Formula & Space group & Case & Theory & Result \\
\hline
La$_{5}$MgIr$_{3}$O$_{16}$ & P$\bar{1}$, #2 & 193Ir Mössbauer spectrum & DFT (r2SCAN) & average isomer shift relative to Ir metal 0.06 mm/s \\
Li$_{4}$MgTeO$_{6}$ & C2, #5 & - & r2SCAN shifted to the HSE06 gap & direct absorption edge (α = 1 μm⁻¹) 5.70 eV; theoretical absorption edge offset above E$_{g}$ 0.31 eV; direct absorption edge (α = 10 μm⁻¹) 6.08 eV; direct-transition absorption coefficient α(589 nm) 0.00 per μm; maximum theoretical PV efficiency for a 0.5-micrometer-thick absorber (direct absorption only) 0.0 % \\
TlInGa$_{2}$I$_{4}$ & P2/m, #10 & - & r2SCAN+rVV10 shifted to the HSE06 gap & theoretical absorption edge offset above E$_{g}$ 0.26 eV; direct absorption edge (α = 10 μm⁻¹) 2.80 eV; direct-transition absorption coefficient α(589 nm) 1.6 per μm; maximum theoretical PV efficiency for a 0.5-micrometer-thick absorber (direct absorption only) 21.9 % \\
H$_{2}$O & Cmc2$_{1}$, #36 & - & r2SCAN+rVV10 & elastic constant C$_{11}$ 23.7 GPa; elastic constant C$_{12}$ 12.2 GPa; elastic constant C$_{13}$ 10.0 GPa; elastic constant C$_{22}$ 22.8 GPa; elastic constant C$_{23}$ 11.2 GPa; elastic constant C$_{33}$ 21.9 GPa \\
NiMnAsO$_{6}$ & P$\bar{3}$1c, #163 & - & r2SCAN+U & magnetic moment per atom 0.00 μB/atom \\
LiCr$_{2}$PaO$_{8}$ & I$\bar{4}$m2, #119 & - & DFT (r2SCAN) & largest on-site spin moment (sphere-integrated) 1.38 Bohr magnetons \\
La$_{3}$CoIn$_{3}$Ge$_{2}$ & P$\bar{6}$2m, #189 & - & DFT (r2SCAN) & Ge 4p electron count per atom (filled states) 2.8; centre of gravity of the occupied Ge 4p states with respect to the Fermi energy -2.24 eV \\
La3ZnAlSe7 & P63 & - & DFT (r2SCAN) & r²SCAN bandgap excluding SOC 2.25 eV \\
C$_{4}$H$_{3}$Cl$_{2}$NS & P2$_{1}$/c, #14 & - & r2SCAN + SOC & spin-splitting energy ΔE (VB) 0.00 meV; coefficient α of the SOC-induced valence-band spin splitting 0.00 eV Å; magnitude of the conduction-band spin splitting 0.00 meV; SOC-induced spin-splitting parameter α (conduction band) 0.00 eV Å \\
MgInGaTe$_{4}$ & I$\bar{4}$, #82 & - & r2SCAN+rVV10 & theoretical lowest direct bandgap including spin-orbit interaction 1.54 eV \\
AgBa$_2$N & Cmcm & - & r2SCAN+rVV10 & Fermi-level density of states 0.063 per eV per atom \\
SrCaPt$_{2}$Sn$_{4}$ & Amm2, #38 & - & DFT (r2SCAN) & ΔE$_{f}$ -0.77 eV/atom \\
LaMg$_{2}$Ag$_{2}$Sn$_{2}$ & R$\bar{3}$m, #166 & - & DFT (r2SCAN) & CIELAB lightness L* 76; colour parameter a* 2; CIELAB b* (+ yellow, − blue) -5; C*$_{ab}$ 5 \\
Ta$_{4}$Pt$_{5}$Sn$_{5}$ & I$\bar{4}$, #82 & - & DFT (r2SCAN) & energy offset between the first and second valence bands 0.14 eV \\
La$_{6}$PtIn$_{3}$ & Pnnm, #58 & - & DFT (r2SCAN) & plasma energy ħω_p 1.79 eV; root-mean-square Fermi velocity 2.06 ×10⁵ m/s; figure of merit ρ$_{0λ}$ 34.2 ×10⁻¹⁶ Ω m²; minimum plasma energy ħω_p 1.64 eV; maximum plasma frequency 1.91 eV; figure of merit ρλ along the optimal transport axis 31.0 ×10⁻¹⁶ Ω m² \\
Ca$_{8}$PtIn$_{2}$ & C2/m, #12 & - & DFT (r2SCAN) & Fermi-level density of states 0.77 per eV per atom \\
1212-type TlSr$_{2}$YCu$_{2}$O$_{7}$ & - & - & r2SCAN+U & formation energy relative to the convex hull 0.0 meV atom⁻¹; ρ$_{calc}$ 6.79 g/cm^3; formation energy per atom including spin-orbit coupling -2.161 eV/atom \\
Na$_{3}$MgIn$_{3}$Br$_{8}$ & R$\bar{3}$m, #166 & - & r2SCAN+rVV10 shifted to the HSE06 gap & direct absorption edge (α = 1 μm⁻¹) 3.74 eV; theoretical absorption edge offset above E$_{g}$ 0.89 eV; direct absorption edge (α = 10 μm⁻¹) 3.80 eV; direct-transition absorption coefficient α(589 nm) 0.00 per μm; maximum theoretical PV efficiency for a 0.5-micrometer-thick absorber (direct absorption only) 0.3 % \\
hexagonal Ni$_{3}$Sn & - & 119Sn Mössbauer spectrum & DFT (r2SCAN) & isomer shift at Sn nuclei (CaSnO$_{3}$ or SnO$_{2}$ standard) 1.30 mm/s; ΔE$_{Q}$(Sn) 0.11 mm/s; V$_{zz}$ at the Sn nucleus -1.38 ×10²¹ V/m²; asymmetry parameter η of the Sn EFG tensor 0.00 \\
LiAlTeSe & Cc, #9 & - & r2SCAN + SOC & spin-splitting energy ΔE (VB) 8 meV; coefficient α of the SOC-induced valence-band spin splitting 0.16 eV Å; magnitude of the conduction-band spin splitting 0.00 meV \\
Ag$_{6}$ZnF$_{8}$ & R$\bar{3}$, #148 & - & DFT (r2SCAN) & bulk modulus B 78 GPa \\
KAmO$_{2}$(CO$_{3}$) & P6$_{3}$/mmc, #194 & - & DFT (r2SCAN) & ΔE$_{f}$ -2.17 eV/atom \\
SrLaMg10 & Pmmm & - & DFT (r2SCAN) & ΔE$_{f}$ -0.07 eV/atom \\
CsTl$_{2}$LaF$_{6}$ & R3, #146 & - & hybrid DFT (HSE06) & theoretical smallest direct gap 5.62 eV; theoretical band gap including spin-orbit coupling 5.30 eV; theoretical lowest direct bandgap including spin-orbit interaction 5.45 eV \\
HgCd3Se4 & P-43m & - & r2SCAN+rVV10 & electron density-of-states effective mass 0.062 m_e; effective density of states at the conduction band edge at 300 K 3.9e+17 cm^-3; energy offset of the second conduction band from the first 2.62 eV; valence-band hole effective mass 0.72 m_e; m$_{dh}$* 2.0 m_e; effective density of states at the valence band edge at 300 K 6.9e+19 cm^-3 \\
ZnP$_{2}$S$_{6}$ & C2/c, #15 & - & DFT (r2SCAN) & energy offset between the first and second valence bands 0.17 eV \\
ZrSnSe$_{3}$S & Pmn2$_{1}$, #31 & - & r2SCAN+rVV10 & Fermi-level density of states 0.11 per eV per atom \\
Ni$_{2}$ZnAl$_{2}$ & P$\bar{3}$m1, #164 & - & DFT (r2SCAN) & unscreened free-carrier plasma energy ħω_p 6.13 eV; lowest unscreened intraband plasma energy over electric-field directions 5.42 eV; energy of the lowest plasmon mode 16.60 eV; quasi-static Q$_{LSPR}$ (−ε$_{1}$/ε$_{2}$) at 633 nm 0.36; absorptance averaged over the solar spectrum in the opaque limit 39 %; visible light transmission (VLT) through a 10 nm film 36 % \\
CsC$_{10}$ & Im$\bar{3}$, #204 & - & r2SCAN shifted to the HSE06 gap & direct-transition absorption coefficient α(589 nm) 16 per μm; maximum theoretical PV efficiency for a 0.5-micrometer-thick absorber (direct absorption only) 22.6 % \\
C$_{13}$H$_{9}$MnNO$_{5}$ & Imma, #74 & - & r2SCAN+rVV10 & antiferromagnetic ordering temperature 10 K; magnetic transition temperature (MFA) 35 K; θ$_{CW}$ -35 K; magnon band width 3.6 meV; maximum spin wave speed c$_{max}$ 1.9 km s⁻¹; min. magnon speed 0.55 km s⁻¹ \\
Sr$_{2}$LaF$_{7}$ & R3m, #160 & - & hybrid DFT (HSE06) & theoretical smallest direct gap 7.95 eV; theoretical band gap including spin-orbit coupling 7.83 eV \\
AgBrF$_{5}$ & P$\bar{1}$, #2 & - & r2SCAN+rVV10 & electron band mass 1.50 m_e \\